First-principles data

When an O atom (bonded to 1 In, 1 Ga and 2 Zn; 3.99 Å from the defect) at interstitial H (charge -1; as a hydroxyl; nearest metals Ga at 2.4 Å, Zn at 2.5 Å, Ga at 3.1 Å, Ga at 3.6 Å and Zn at 3.6 Å) in a-InGaZnO4 at a low density of 5.24 g/cm³ is calculated with DFT (r2SCAN) (remark: such values missed their lab check; a learned potential made the glass; it may ionize in a larger cell; metals trap two of the electrons, and in HSE06 such forms are almost never as stable as charge +1; includes a lasting rearrangement of the glass), the oxygen-17 quadrupolar coupling C_Q is -1.95 MHz and the quadrupolar asymmetry parameter η_Q is 0.53.